Simulation summary

| Compound | Space group | Theory | Real dielectric function ε1(633 nm) | Imaginary part of the dielectric function at 633 nm |
|---|---|---|---|---|
| Ti5Mo | P4/mmm | r²SCAN | -1.1 | 17 |
| AgV3 | No. 65 | r²SCAN | -4.0 | 22 |
| AlNb2B6 | No. 191 | r²SCAN | -1.9 | 25 |
| La6Si2Te3S | C2/m | r2SCAN+rVV10 | 5.2 | 6.3 |
| CuNiHfMg | No. 216 | r²SCAN | 0.08 | 11 |
| AgPt2RhSc4 | No. 166 | r²SCAN | -4.6 | 8.6 |
| Ga4Cu2PdY | No. 166 | r²SCAN | 1.6 | 19 |
| SnCoFeV | No. 216 | r²SCAN | -0.07 | 25 |
| Sn4Th5 | No. 193 | r²SCAN | 1.1 | 23 |
| RhZn5 | Cmmm | r²SCAN | -3.4 | 14 |
| Ag3Au4In | I4/mmm | r²SCAN | -15 | 6.4 |
| Y3Ni7Al2 | R-3m | r²SCAN | -9.8 | 18 |
| Ni2Ca3Si3 | No. 63 | r²SCAN | -0.64 | 10 |
| Mg2Ag2Al | C2/c | r²SCAN | -8.5 | 31 |
| HfRhPdGa | F-43m | r²SCAN | 3.0 | 8.3 |
| PdTaZr2 | No. 123 | r²SCAN | -7.3 | 23 |
| Pt4IrU | No. 216 | r²SCAN | -5.1 | 33 |
| Bi2Pb2KRb | No. 44 | r2SCAN+rVV10 | -17 | 14 |
| In2Pd8Hf | No. 12 | r²SCAN | -3.1 | 20 |
| Ga7Pd4Ca3 | No. 12 | r²SCAN | -12 | 21 |
| La2AgZn | Pmm2 | r²SCAN | -8.0 | 19 |
| Sr2MgCu2 | Immm | r²SCAN | -10 | 8.9 |
| Sc4ZrRh5 | P4/mmm | r²SCAN | -4.7 | 12 |
| AlRh2LaCa | No. 44 | r²SCAN | 0.53 | 13 |
| Al2CuIr2CrZr2 | No. 115 | r²SCAN | 11 | 19 |
| Ir4Zn2InSn | P4/mmm | r²SCAN | 2.8 | 17 |
| SnZn2Pt2RhY3 | No. 38 | r²SCAN | -0.44 | 13 |
| WLa2C2 | No. 136 | r²SCAN | 2.4 | 19 |
| Au2Mg5 | No. 15 | r²SCAN | -22 | 15 |
| GaTi2Hf | No. 123 | r²SCAN | -3.5 | 24 |
| Pb3InZr5 | No. 193 | r²SCAN | 3.0 | 20 |
| Hf3Zn2Ga2 | Immm | r²SCAN | 2.7 | 15 |